DFT results

ScTiFeCo3GaAl (space group R3m), (0001) surface; r2SCAN meta-GGA; surface energy γ 2.0 J m-2